formula, case, theory, remark, result
amorphous InGaZnO4 of low density (4.75 g/cm³), "In atom (bonded to 6 O; 2.81 Å from the defect) at interstitial H (charge -1; as a hydroxyl; nearest metals Zn at 2.4 Å, In at 2.7 Å, In at 2.8 Å, Zn at 2.9 Å and In at 2.9 Å)", HSE06 on r²SCAN geometries, "such values missed their lab check, which had only other elements; a learned potential made the glass; metals trap two of the electrons, and in HSE06 such forms are almost never as stable as charge +1; includes a lasting rearrangement of the glass", ¹¹⁵In nuclear quadrupole coupling constant (C_Q) 47 MHz
single HF molecule on a pristine freestanding hexagonal SiO2 bilayer, at the transition state for permeation, r²SCAN+rVV10, -, "maximum guest harmonic frequency in the rigid-sheet approximation 3733 cm^-1; guest harmonic frequency ω (mode 2 in descending order, sheet held rigid) 632 cm^-1; 3rd highest guest harmonic frequency in the rigid-membrane approximation 575 cm^-1; 4th highest harmonic wavenumber of the guest species (membrane atoms fixed) 254 cm^-1; 5th highest harmonic wavenumber of the guest species (membrane atoms fixed) 192 cm^-1"